First-principles data

We ran r2SCAN meta-GGA on Cu as a dilute alloying solute in orthorhombic HfRhSi (space group Pnma, #62) and found that its heat of solution of Cu on Rh's site is -0.22 eV, its heat of solution of Cu on Rh's site at saturation is 0.00 eV, its change of volume by one atom of Cu on Rh's site is -1.5 Å³ and its binding energy of Cu on Rh's site with a vacancy is 0.00 eV.